| Crystal | Symmetry | System | Theory | Ionization potential [eV] |
|---|---|---|---|---|
| Ba2TiSe4 | P21/m | (001) surface, ending in Ba over Se, from the bulk band edges | HSE06 hybrid DFT | 4.65 |
| Ba₂S₃Zn | Pnma | (001) face, top layer Zn, then S, from the bulk band edges | r2SCAN+rVV10 | 5.60 |
| H₄Na₂O₄Zn | P2₁/c | (010) face, top layer H, then Na, H (out of OH₂), O, OH (out of OH₂) and OH, from the bulk band edges | HSE06 hybrid DFT | 5.70 |
| Bi₄F₂OSr₈ | I4/mmm | (103) face, top layer Sr, then F, from the bulk band edges | r2SCAN+rVV10 | 2.50 |